Task: estimate the r2SCAN+rVV10 result for a coherently strained Ta film on bare cubic TaN(100) (overlayer coverage Θ = 1 monolayer) (remark: depends on the slab's thickness, as the crystal is unstable; includes a change of the substrate itself; a soft, vacancy-free slab, unlike the real crystal).
Answer: Bader charge per atom of the first layer 0.30 e